trigonal Hf₂VCN₂ (P3m1, no. 156)
functional: r2SCAN
formation energy: -1.4 eV per atom

hexagonal Ti₂PtCuAl₂ (P6̄m2, no. 187)
functional: PBEsol
formation energy: -0.6 eV per atom

triclinic In₄HfSn₂O₁₂ (P1, no. 1)
functional: PBEsol
formation energy: -2.0 eV per atom

Bi2SeS3 (Cm)
functional: rMS-RPBEl
remark: doubtful: it includes the strain energy of another functional's geometry
formation energy: -0.1 eV per atom

monoclinic B₈As₃P₅ (Cm, no. 8)
functional: PET-MAD-S 1.6 (machine-learned potential)
formation energy: -0.3 eV per atom

NbSiSb (P4/nmm)
functional: vdW-DF-C09
remark: doubtful: it includes the strain energy of another functional's geometry
formation energy: -0.5 eV per atom

tetragonal MgAc₂O₄ (I4/mmm, no. 139)
functional: SOGGA
remark: doubtful: it includes the strain energy of another functional's geometry
formation energy: -3.2 eV per atom

monoclinic CuAg₂TaSSe₃ (Cm, no. 8)
functional: AM05
remark: doubtful: it includes the strain energy of another functional's geometry
formation energy: -0.5 eV per atom

orthorhombic HfMoN₂ (Pnma, no. 62)
functional: PET-OMAD-S (machine-learned potential)
formation energy: -1.3 eV per atom

cubic LiCu₃ZrSe₄ (P4̄3m, no. 215)
functional: PBEsol
formation energy: -0.7 eV per atom

tetragonal FeAl₃ (P4₂/mnm, no. 136)
functional: MS2
remark: doubtful: it includes the strain energy of another functional's geometry
formation energy: -0.3 eV per atom
experimental value: FeAl3 (C2/m): formation enthalpy = -105 kJ/mol (298 K)

orthorhombic Pt₈CoAuZn₆ (Cmmm, no. 65)
functional: PBEsol
remark: doubtful: it relaxed to a cell whose proportions differ from the given one's by over 8%
formation energy: -0.4 eV per atom

rhombohedral MgYCoCu₃ (R3m, no. 160)
functional: SevenNet-l3i5 (machine-learned potential)
formation energy: -0.2 eV per atom

hexagonal Nb₂CoAl₃ (P6₃/mmc, no. 194)
functional: HSE06
remark: doubtful: it includes the strain energy of another functional's geometry
formation energy: -0.4 eV per atom

rhombohedral NaYTl₂Cl₆ (R3̄, no. 148)
functional: SOGGA
remark: doubtful: it includes the strain energy of another functional's geometry
formation energy: -1.7 eV per atom

rhombohedral ordered Al₀.₇₅Ga₀.₂₅Sb₀.₂₅As₀.₇₅ (R3m, no. 160)
functional: PBEsol
formation energy: -0.3 eV per atom